| formula | symmetry | functional | incompressibility [GPa] |
|---|---|---|---|
| Sc10InGaN12 (scandium indium gallium nitride) | C2/m, #12 | PET-OMAD-S (machine-learned potential) | 196 |